Computed values

crystal	symmetry	system	theory	remark	result
Sr-Ni-Cu compound SrNi$_{4}$Cu$_{8}$	C2/m	Zn incorporated on the Ni sublattice (ZnNi), 1-in-8 replacement	r2SCAN	-	electronic density of states near the Fermi level (within about 0.4 eV) 0.523 states/eV per atom
palladium tin selenide Pd$_{2}$SnSe$_{3}$	P$\bar{3}$	-	HSE06	-	electronic density of states near the Fermi level (within about 0.4 eV) 0.437 states/eV per atom
Ba-Mg-Ag-Ga compound BaMg$_{2}$Ag$_{2}$Ga$_{2}$	R$\bar{3}$m	In incorporated on the Ga sublattice (InGa), 1-in-8 replacement	MS-PBEl	-	electronic density of states near the Fermi level (within about 0.4 eV) 0.519 states/eV per atom
BaO$_{8}$P$_{2}$Sc	P$\bar{3}$m1	neutral Li interstitial (Li$_{i}$), 36-atom supercell	PBEsol	-	electronic density of states near the Fermi level (within about 0.4 eV) 0.618 states/eV per atom
SSe$_{3}$Te$_{2}$Zr$_{3}$	P3m1	Sc incorporated on the Zr sublattice (ScZr) (site 3 of 3), 1-in-12 replacement	rVV10	-	electronic density of states near the Fermi level (within about 0.4 eV) 0.226 states/eV per atom
As$_{3}$La$_{8}$PS$_{4}$	R$\bar{3}$m	Te incorporated on the S sublattice (TeS) (site 2 of 2), 1-in-8 replacement	HSE06	-	electronic density of states near the Fermi level (within about 0.4 eV) 0.319 states/eV per atom
Sc6Al2O	Fm-3m	S substituting for O, 1 in 4	r2SCAN+rVV10	-	electronic density of states near the Fermi level (within about 0.4 eV) 0.945 states/eV per atom
Zn-Ga compound Zn$_{7}$Ga$_{3}$	P$\bar{1}$	neutral Zn vacancy (VZn) (site 2 of 4), 30-atom supercell	LDA	doubtful	electronic density of states near the Fermi level (within about 0.4 eV) 0.262 states/eV per atom
Al$_{2}$Cu$_{2}$HfPd$_{2}$Zr	P$\bar{4}$m2	Zn incorporated on the Al sublattice (ZnAl) (site 1 of 2), 1-in-8 replacement	HSE06	-	electronic density of states near the Fermi level (within about 0.4 eV) 0.347 states/eV per atom
Ti-Pt-Al compound TiPtAl$_{5}$	P4/mmm	neutral Al vacancy (VAl) (11-fold site), 28-atom supercell	HSEsol	-	electronic density of states near the Fermi level (within about 0.4 eV) 0.338 states/eV per atom
Ag$_{2}$AlInPd$_{2}$Zr$_{2}$	P$\bar{4}$m2	Pb incorporated on the In sublattice (PbIn), 1-in-4 replacement	HSE06	-	electronic density of states near the Fermi level (within about 0.4 eV) 0.289 states/eV per atom
Sr-Au-Zn compound SrAu$_{4}$Zn$_{6}$	P$\bar{6}$m2	neutral Zn-on-Au antisite (ZnAu) (8-fold site), 33-atom supercell	TM	-	electronic density of states near the Fermi level (within about 0.4 eV) 0.374 states/eV per atom
Cr-Co-Pt compound CrCoPt$_{2}$	P4/mmm	-	LDA	doubtful	electronic density of states near the Fermi level (within about 0.4 eV) 1.157 states/eV per atom; spin polarization around the Fermi energy 66.59 %; highest spin magnetic moment among all atomic sites 2.370 Bohr magnetons
Nb2Ni	P4/nmm	-	r2SCAN	-	electronic density of states near the Fermi level (within about 0.4 eV) 0.876 states/eV per atom
hafnium titanium selenide Hf$_{3}$Ti$_{2}$Se$_{10}$	P$\bar{3}$m1	Cl incorporated on the Se sublattice (ClSe) (site 3 of 5), 1-in-30 replacement	rVV10	-	electronic density of states near the Fermi level (within about 0.4 eV) 0.323 states/eV per atom
zirconium titanium carbide Zr$_{2}$TiC$_{3}$	I4/mmm	W incorporated on the Ti sublattice (WTi), 1-in-5 replacement	LDA	-	electronic density of states near the Fermi level (within about 0.4 eV) 0.219 states/eV per atom
Ag5InSn	P4/mmm	-	TM	-	electronic density of states near the Fermi level (within about 0.4 eV) 0.377 states/eV per atom
Ti-Nb-W-Al compound TiNb$_{2}$WAl$_{12}$	Cmm2	neutral H interstitial (H$_{i}$), 48-atom supercell	r2SCAN	-	electronic density of states near the Fermi level (within about 0.4 eV) 0.191 states/eV per atom
Ta2Nb4C3	Cm	W substituting for Nb (site 4 of 4), 1 in 12	MS0	-	electronic density of states near the Fermi level (within about 0.4 eV) 0.346 states/eV per atom
Ca-Cu-Al compound CaCuAl	P31m	Zn incorporated on the Al sublattice (ZnAl), 1-in-9 replacement	PBEsol	-	electronic density of states near the Fermi level (within about 0.4 eV) 0.551 states/eV per atom
Ag$_{3}$Hf$_{3}$HgMg$_{2}$Ti$_{3}$	Cmm2	-	WC	-	electronic density of states near the Fermi level (within about 0.4 eV) 0.663 states/eV per atom
La2AsSb	P63/mmc	neutral Sb vacancy, 32-atom cell	r2SCAN+D3(BJ)-ATM	-	electronic density of states near the Fermi level (within about 0.4 eV) 0.370 states/eV per atom
Hf3Ti7Ga3Sb3	P-62m	neutral Ga-on-Sb antisite, 32-atom cell	PBEsol	-	electronic density of states near the Fermi level (within about 0.4 eV) 0.757 states/eV per atom
Co3Ni3Cu	P63/m	-	HSE06	-	electronic density of states near the Fermi level (within about 0.4 eV) 0.350 states/eV per atom; spin polarization around the Fermi energy -39.74 %; highest spin magnetic moment among all atomic sites 2.162 Bohr magnetons
Y5AgZn2	Fmmm	-	PBEsol	-	electronic density of states near the Fermi level (within about 0.4 eV) 1.148 states/eV per atom
hafnium zirconium niobium nitride HfZrNbN$_{3}$	P$\bar{6}$m2	neutral Zr vacancy (VZr), 48-atom supercell	MS1	-	electronic density of states near the Fermi level (within about 0.4 eV) 0.279 states/eV per atom
Hf2Ta2C3	P-1	neutral Hf interstitial, 35-atom cell	HSE06	-	electronic density of states near the Fermi level (within about 0.4 eV) 0.249 states/eV per atom
Mn2CrCo6Ge3	C2/m	-	r2SCAN	-	electronic density of states near the Fermi level (within about 0.4 eV) 0.463 states/eV per atom; spin polarization around the Fermi energy 61.94 %; highest spin magnetic moment among all atomic sites 3.129 Bohr magnetons
Ta3S4	P63/m	Se substituting for S (6-fold site), 1 in 16	r2SCAN	-	electronic density of states near the Fermi level (within about 0.4 eV) 0.378 states/eV per atom
MgCuO2	Cmme	neutral O vacancy (6-fold site), 32-atom cell	r2SCAN	-	electronic density of states near the Fermi level (within about 0.4 eV) 0.263 states/eV per atom
AlC$_{3}$Ta$_{4}$ MAX phase	-	Ge incorporated on the C sublattice (GeC) (site 1 of 2), 16.7% Ge doping	HSE06	-	electronic density of states near the Fermi level (within about 0.4 eV) 0.385 states/eV per atom
potassium vanadium chloride KV$_{2}$Cl$_{6}$	P$\bar{3}$1m	-	LDA	-	electronic density of states near the Fermi level (within about 0.4 eV) 0.669 states/eV per atom; spin polarization around the Fermi energy 100 %; highest spin magnetic moment among all atomic sites 2.306 Bohr magnetons